DFT results

## amorphous In-Ga-Zn oxide (In:Ga:Zn = 3:2:1), O atom (neighbours In at 2.06 Å (which has 5 O), In at 2.07 Å (6 O), In at 2.14 Å (6 O)), defect-free, quenched sample 5
DFT (r2SCAN) results
remark: not checked against measurements; a learned potential made the glass
initial-state O 1s binding-energy shift (relative to its element's mean in the defect-free film): -0.58 eV

## amorphous InGaZnO4, Zn atom (bonded to 5 O; 2.41 Å from the defect) at an O vacancy with one H 2.4 Å away (charge -1; as H on metal; the missing O was bonded to 3 In and 1 Ga; the metals nearest to the vacant site are Ga at 1.4 Å, In at 1.9 Å, In at 2.1 Å, In at 2.5 Å and Ga at 3.4 Å)
HSE06 on r²SCAN geometries results
remark: such values missed their lab check; a learned potential made the glass; it may ionize in a larger cell; metals trap two of the electrons, and in HSE06 such forms are almost never as stable as charge +1; the sign means little, as η is near 1
quadrupole coupling C_Q of ⁶⁷Zn: 5.8 MHz

## wurtzite ZnO, substitutional iridium impurity at the zinc site (IrZn), spin magnetic moments of 2 and 3 μB in charge states +1 and 0, respectively
DD-r²SCAN results
remark: a lower electronic state was found; from an extrapolated curve; such values missed their lab check
relaxation energy (charge 0, from the geometry of charge +1): 2.25 eV

## Ta₅N₆ (P6₃/mcm), beryllium at an interstitial site (Beᵢ)
RPBE on r²SCAN geometries results
remark: not checked against measurements
solution energy (against bulk Be): 1.27 eV

## reaction [V(H₂O)₆]³⁺ + SO₄²⁻ ⇌ [V(SO₄)(H₂O)₅]⁺ + H₂O in aqueous solution, ligand, in any protonation state: sulfate
ωB97M-V/SMD//B3LYP-D4 with no outer waters results
remark: this method missed its lab check; the method's mean absolute error on like measurements is 9.3 log units
log10 of the binding constant at 25 °C: 18.4
standard Gibbs energy of reaction at 25 °C: -105.2 kJ/mol

## missing arsenic atom near the interface of In₀.₅Ga₀.₅P coherently grown on GaAs(001), 2.1 Å into the GaAs from interface 1, site bonded to 4 Ga
hybrid DFT (HSE06) results
remark: one site in one model; one charge is only metastable; this method missed its lab check
transition level above valence band of GaAs (+3/+1): -0.09 eV
transition level below conduction band of GaAs (+3/+1): 1.33 eV
transition level above valence band of In0.5Ga0.5P (+3/+1): 0.27 eV
transition level below conduction band of In0.5Ga0.5P (+3/+1): 1.49 eV
transition level above valence band of GaAs (+2/+1): -0.24 eV
transition level below conduction band of GaAs (+2/+1): 1.49 eV

## hydrogen interstitial (H_i) in a-In-Ga-Zn-O with In:Ga:Zn = 10:1:1, 177-atom supercell, sample 6, EF at the CBM, referenced to ½H₂
HISS results
remark: a learned potential made the glass; not checked against measurements
formation energy at the most stable site (charge +1): -1.55 eV
formation energy at the most stable site (charge -1, as a hydroxyl beside two trapped electrons): 1.07 eV

## α-cristobalite SiO2(101) with 4.9 single silanols per nm², band of the C-H stretch of CH3 bonded to N (the higher in wavenumber of 2 such; one mode per cell) at the reacting site after the step Hf-O-H* + Zr(NMe2)4 → Hf-O-Zr(NMe2)3* + HNMe2 (earlier: HfCl4 binds at O-H and loses Cl as HCl, then H2O replaces the grafted group's Cl with OH, releasing HCl (three times)), 1.6 nm² cell
r²SCAN+rVV10 results
remark: such values missed their lab check in r2SCAN+rVV10; the product may have lower forms
harmonic wavenumber: 3013 cm-1
anharmonic wavenumber (Morse estimate): 2883 cm-1
harmonic wavenumber with D in place of H: 2221 cm-1

## diamond-cubic Ge (Fd-3m), Fe on Ge's site, at the measured lattice, charge -2, spin 2, about D2d symmetry, nucleus: Ge with 4 Ge at 2.43 to 2.46 Å, 4.01 Å from the atom with the most spin, mean of 4 alike
DD-PBE0 on HSE06 geometries results
remark: the isotropic part lacks core polarization
isotropic ⁷³Ge hyperfine coupling a: -1.82 MHz
axial ⁷³Ge hyperfine coupling b (A∥ = a + 2b): -0.12 MHz

## reaction ZrCp2Cl2* + AlI2* → ZrCp2Cl* + AlClI2* on Al-terminated D023-ZrAl3(110)
optB88-vdW//rev-vdW-DF2 results
remark: this method puts whole depositions too far uphill
reaction energy (each species adsorbed separately): -0.43 eV

## luzonite-type Ga₀.₇₅Al₀.₂₅As, lithium at an interstitial site (Liᵢ), ordered phase of the alloy
hybrid DFT (HSE06) results
remark: a lower state may be missing; this method missed its lab check
highest stable charge: 1 e
lowest stable charge: 0.00 e

## GaN:Hf (P6₃mc) with [Hf] = 6.1×10²⁰ cm⁻³ (1.39% of Ga sites), neutral dopants in a periodic supercell, undoped r2SCAN lattice parameters, without SOC
DFT (r2SCAN) results
remark: not checked against measurements
dopant scattering potential for electrons (rms matrix element times cell volume, between states 0.40 Å⁻¹ apart and 0.65 eV from the band edge): 45 eV Å³

## sinoite (Si₂N₂O), carbon–phosphorus defect pair (CN–PSi), charge +1, spin 1/2, about C1 symmetry, nucleus: Si with 1 O at 1.69 Å and 3 N at 1.71 Å, 4.29 Å from the atom with the most spin
DD-PBE0 on HSE06 geometries results
remark: the isotropic part lacks core polarization
isotropic ²⁹Si hyperfine coupling a: -3.96 MHz
axial ²⁹Si hyperfine coupling b (A∥ = a + 2b): -0.75 MHz

## the gas-phase protolysis Ti(N(CH3)2)4 + CH3CH(CH3)OH → Ti(CH3CH(CH3)O)(N(CH3)2)3 + HN(CH3)2
transition-state theory with Eckart tunneling on ωB97M-V//ωB97X-D3(BJ) results
remark: this method missed its lab check on rates; overstated, as the saddle lies below the reactants
log10 of the rate constant in cm³ molecule⁻¹ s⁻¹ (100 °C, high-pressure limit): -15.6
log10 of the rate constant in cm³ molecule⁻¹ s⁻¹ (200 °C, high-pressure limit): -15.8
log10 of the rate constant in cm³ molecule⁻¹ s⁻¹ (300 °C, high-pressure limit): -15.8
log10 of the rate constant in cm³ molecule⁻¹ s⁻¹ (400 °C, high-pressure limit): -15.9

## the reaction Ru(C6H6)(chd)* → Ru(C6H6)* + chd* on Ru(10-15) precovered with 1.2 chd per nm², 1.69 nm² cell, chd: 1,3-cyclohexadiene
harmonic transition-state theory on rev-vdW-DF2 results
remark: this method missed its lab check on clean surfaces' barriers; DFT didn't follow the whole path; may be too fast, as any rise to the separated fragments isn't counted
log10 of the reaction probability per collision from the gas (300 °C, if the layer doesn't block it): 0.0

## monoclinic HfO₂ (P2₁/c), substitutional lutetium impurity at the hafnium site (LuHf), q = -1
DFT (r2SCAN) results
Bader charge of Hf (one atom 3.5 Å from the defect's centre): 2.65 e
Bader charge of O (one atom 3.6 Å from the defect's centre): -1.30 e
Bader charge of O (one atom 4.5 Å from the defect's centre): -1.36 e

## reaction OH* → H* + O* on Al/Rh-terminated RhAl(110) precovered with 5.9 Al(CH3) per nm², periodic surface cell of 1.01 square nanometres
r²SCAN+rVV10//rev-vdW-DF2 results
remark: not checked against measurements; the surface itself rearranges; an adsorbed state may be short-lived
reaction energy (each species adsorbed separately): 1.18 eV

## ZrC (Fm-3m), substitutional rhodium impurity at the zirconium site (RhZr), element-rich limits at μi = μi(pure element) or where a vacancy formation energy reaches zero, other compounds neglected
PBEsol on r²SCAN geometries results
remark: not checked against measurements
solution energy (Zr-rich, Rh from bulk Rh): 3.60 eV
solution energy (C-rich, Rh from bulk Rh): 2.63 eV

## cristobalite-like GeSe₂ (I-42d), substitutional cadmium impurity at the germanium site (CdGe)
r²SCAN+rVV10 with HSE06 band edges + a polaron self-interaction correction results
remark: may be too deep; a charge may not be stable
transition level above valence band (0/-1): 0.95 eV
transition level below conduction band (0/-1): 1.43 eV
transition level above valence band (-1/-2): 1.02 eV
transition level below conduction band (-1/-2): 1.36 eV

## rutile TiO2 with 2 La for Ti and 1 O vacancy in 8 formula units, lowest arrangement found, (110) film clamped to the lattice of SnO2, space group P1
DFT (LDA) results
remark: not checked against measurements; the rutile cell is probably only metastable; the rutile cell is partly reconstructed; for one orientation of the dopants; the film keeps a shear from its dopants' order
strain imposed on the film's plane through the basal lattice constant (positive if tensile): -4.77 %
strain imposed on the film's plane through lattice constant c (positive if tensile): 5.28 %

## reaction SiClN(C(CH₃)(NCH₃))(CH₃)* ⟶ SiN(C(CH₃)(NCH₃))(CH₃)* + Cl* on a ScSi(010) slab terminated by Sc and Si (cell axes ordered c < a < b)
harmonic transition-state theory on optB88-vdW//rev-vdW-DF2 results
remark: the same calculation in rev-vdW-DF2 missed its lab check on barriers; no saddle was found on the path
log10 of the forward rate constant in s⁻¹ (200 °C): 12.9
log10 of the forward rate constant in s⁻¹ (300 °C): 13.0
log10 of the forward rate constant in s⁻¹ (400 °C): 13.1
log10 of the backward rate constant in s⁻¹ (300 °C, per site at unit coverages): 3.0

## interstitial B near the interface of HfO2/SiO2 on Si(001) (model 2), 0.0 Å into the amorphous SiO2 from interface 3, the second interface of SiO2 with HfO2, bonded to 2 O at charge +3, bonded to 2 Hf + 1 O at charge -1
hybrid DFT (HSE06) results
remark: one site in one model; its depth differs with its charge
net spin moment (charge state +2): 1 μB
length of the B atom's shortest bond, to O (charge state +2): 1.350 Å
intrinsic atomic orbital (IAO) charge of the B atom (charge state +2): 0.47 e
largest Hirshfeld spin of one atom, on B (charge state +2): 0.73 μB

## wurtzite GaN, tin–hydrogen defect pair (Sn_Ga–Hᵢ), overall spin moment 1 μB when the defect charge is +1, 0 μB when it is 0, metastable arrangement when it is 0
DFT (r2SCAN) results
remark: one charge is never the lowest (negative U); such energies were too low in their lab check
vertical photoionization energy (electron release from charge 0): 1.54 eV
vertical emission energy if radiative (hole capture at charge 0): 0.83 eV
vertical photoionization energy (hole release from charge +1): 2.32 eV

## heavily Mg-doped GaAlAs₂ (P-4m2) with 6.25% substitution on the Al sublattice (6.8×10²⁰ cm⁻³), ordered alloy supercell, periodic charge-neutral doping, pristine r2SCAN lattice constants, SOC not included
HSE06 on r²SCAN geometries results
remark: this method missed its lab check
theoretical change in the band gap on doping (between the host-like band edges): -0.056 eV

## CHCHCCHCHCHCCH on Rh(100)
r²SCAN+rVV10//rev-vdW-DF2 results
remark: the same calculation in rev-vdW-DF2 missed its lab check
formation energy (against CH4(g) and H2(g)): 6.69 eV

## gaseous MoO2(N(CH3)2)(acac), acac: acetylacetonate
ωB97X-D3(BJ) results
dipole moment: 6.08 D

## V2AlC (P63/mmc), Zr migration by the vacancy mechanism, on Al's site, paired with a vacancy of Al
DFT (r2SCAN) results
remark: not checked against measurements; an upper bound; activation energies built on it missed their lab check
migration barrier (within the (001) plane): 0.92 eV
top of the highest hop in which the guest moves (above the lowest guest-vacancy pair): 0.78 eV

## H-terminated diamond(111), with one H on each top C atom, ordered monolayer of the alkyne C6H10 (C-H* + R-C≡CH → C-CH=CHR*, R = butyl)
rev-vdW-DF2 results
remark: this kind of calculation missed its lab check
packing density with the lowest energy per molecule (out of 3.65, 4.56 and 5.21): 4.56 molecules/nm²

## FeCl₂(10-14) surface, reaction Fe(CH3CN)* + CH3CN(g) → Fe(CH3CN)2* at a top Fe atom (originally bonded to 5 Cl), in-plane supercell area: 1.50 nm2
HSE06-D3(BJ)//r²SCAN+rVV10 results
remark: not checked against measurements
reaction energy of the ligand's uptake: -0.35 eV

## F-43m CdTe host with bromine incorporated at 6.25% of the tellurium lattice positions (9.0×10²⁰ cm⁻³), neutral dopant repeated periodically, cell clamped at the dopant-free r2SCAN+rVV10 lattice, SO coupling ignored
TASK on r²SCAN geometries results
remark: the same calculation in HSE06 missed its lab check
theoretical change in the band gap (undoped host with as many electrons in jellium): -0.057 eV

## V_O with NH added near the HfO₂/Si(001) interface, a-HfO₂ region, 0.3 Å from interface 1 (top face of Si(001) facing HfO₂)
hybrid DFT (HSE06) results
remark: one site in one model; the passivant doesn't stay bonded at the defect; its rebonding leaves an atom further out short of a bond
net spin moment (charge state -1): 1 μB
largest Hirshfeld spin of one atom, on Si (charge state -1): 0.46 μB

## GaF₃(01-12) (5-fold-coordinated site), ligand transfer F* + GeCl4 → Cl* + GeFCl3, which hands Cl to a top Ga atom (originally bonded to 5 F), in-plane supercell area: 2.01 nm2
transition-state theory on r²SCAN+rVV10 results
remark: this method missed its lab check on barriers; the products lie above the transition state
log10 of the rate constant of crossing the barrier in s⁻¹ (from the adsorbed state, 150 °C): 9.7
log10 of the rate constant of crossing the barrier in s⁻¹ (from the adsorbed state, 250 °C): 10.1
log10 of the rate constant of crossing the barrier in s⁻¹ (from the adsorbed state, 350 °C): 10.4